Computed values

AM05 predicts that a scandium-for-zinc substitution (Sc$_{\mathrm{Zn}}$) in wurtz-stannite copper zinc silicon sulfide (1 in every 4 substituted) has a net spin magnetisation per cell of 0.924 Bohr magnetons and a highest spin moment of any atom of 0.502 Bohr magnetons.
DFT-PBEsol gives AuAsO$_{4}$ (I$\bar{4}$) an arithmetic mean of the Voigt and Reuss shear moduli of 33.07 GPa, a VRH Young's modulus of 81.73 GPa, a C$_{11}$ of 176.6 GPa, a C$_{12}$ of -34.19 GPa and a C$_{13}$ of 37.33 GPa.
PET-OMat-S (machine-learned potential) predicts that the PdNi$_{3}$GeSi(11$\bar{2}$0) surface (P3m1) (4.0-Å-thick slab) has a specific surface energy of 1.42 J m-2.
DFT (LDA) predicts that the (100) surface of Fe5Ir (Cmmm) (8.1 Å film) has a calculated energy gap of 0.00 eV.
PET-OMAD-S (machine-learned potential) predicts that the SrZn$_{2}$GeSi(100) surface (I4mm) (6.5-Å-thick slab) has a specific surface energy of 0.86 J m-2.
MACE-MPA-0 (machine-learned potential) predicts that ScMo$_{2}$Al$_{4}$ (I4/mmm) has a C$_{44}$ of 48.87 GPa, an isotropic Poisson ratio (VRH) of 0.275, a polycrystalline longitudinal sound velocity of 6.555 km s⁻¹, a polycrystalline transverse sound velocity of 3.649 km s⁻¹ and a Debye temperature from elastic constants of 472.2 K.
DFT (r2SCAN) predicts that FeCo3Rh4As8 (Cm) has a cell volume per atom of 14.4 Å3/atom.
DFT-PBEsol predicts that the BaMnPtO$_{6}$(11$\bar{2}$0) surface (P312) (10.2-Å-thick slab) has a net spin moment of 0.11 Bohr magnetons per atom.
DFT-PBEsol predicts that Ag substituting for Cu (site 1 of 2) in Au5Cu3 (P4/mmm) (16.7% Ag) has a DOS within ~0.4 eV of E$_{F}$ of 0.293 states/eV per atom.
DFT (r2SCAN) predicts that Sr$_{3}$Pd$_{7}$Al$_{2}$ (R$\bar{3}$m) has an E$_{form}$ of -0.78 eV/atom.
hybrid DFT (HSE06) gives Ta$_{2}$Nb$_{4}$VN$_{7}$ (P$\bar{6}$m2) an E$_{form}$ of -1.26 eV/atom.
DFT-PBEsol predicts that YErNi$_{6}$Si$_{4}$ (P6/mmm) (remark: not the ground state) has an E$_{form}$ of -0.77 eV/atom.
SevenNet-l3i5 (machine-learned potential) gives neutral copper on the strontium site in monoclinic CuSr2B2O6 (P21/c) (supercell size: 44 atoms, reference: pure elements) an E$_{f}$ of 6.57 eV.
MACE-MPA-0 (machine-learned potential) predicts that ordered Pd$_{5}$Zn$_{0.75}$Cd$_{0.25}$ (I4/mmm) has an arithmetic mean of the Voigt and Reuss shear moduli of 48.29 GPa, a VRH Young's modulus of 130.3 GPa, a highest Γ-point phonon frequency of the simulation cell of 215.7 cm-1, a Pd$_{5}$Zn–Pd$_{5}$Cd mixing energy (P4/mmm endmembers as reference) of 10.99 meV per atom, an isotropic Poisson ratio (VRH) of 0.349 and a polycrystalline longitudinal sound velocity of 4.364 km s⁻¹.
DFT (r2SCAN) gives a (0001) film of Rh (about 13 Å thick, with Ni for the outermost Rh) (remark: doubtful) a work function Φ of 4.49 eV.
r2SCAN+rVV10 gives a nickel-for-gold substitution (Ni$_{\mathrm{Au}}$) (8-fold site) in Ca$_{2}$Au$_{3}$Zn$_{4}$Sn (C222) (1 in every 9 substituted) a DOS within ~0.4 eV of E$_{F}$ of 0.392 states/eV per atom.
BEEF-vdW predicts that the TiVO$_{4}$(100) surface (Pmma) (7.6-Å-thick slab) has a calculated energy gap of 0.00 eV.
r2SCAN+D3(BJ) predicts that a two-dimensional (2D) nanosheet of B$_{2}$NAs (C2) (number of layers: 1) has a CBM depth below vacuum of 3.86 eV.
DFT (r2SCAN) predicts that the MoMnIrSi(110) surface (F$\bar{4}$3m) (8.4-Å-thick slab) (remark: doubtful) has a net spin moment of 0.52 Bohr magnetons per atom.
hybrid DFT (HSE06) predicts that the CaAuBi$_{2}$(100) surface (I4/mmm) (4.7-Å-thick slab) (remark: doubtful: it includes the strain energy of another functional's geometry) has a specific surface energy of 0.44 J m-2.
DFT (r2SCAN) predicts that the FeIr$_{5}$(010) surface (Cm) (8.1-Å-thick slab) has a net spin moment of 0.62 Bohr magnetons per atom.
HISS gives Co$_{6}$LiZnGa$_{4}$ (I4/mmm) a calculated energy gap of 0.00 eV.
r2SCAN+rVV10 gives Ag substituting for Mg in MgSc2Au (P4/mmm) (1 in 8) a substitution energy E$_{sub}$ of -0.38 eV.
DFT (r2SCAN) gives Te substituting for Se in Ni3Bi2Se2 (I213) (1 in 8) a DOS within ~0.4 eV of E$_{F}$ of 0.335 states/eV per atom.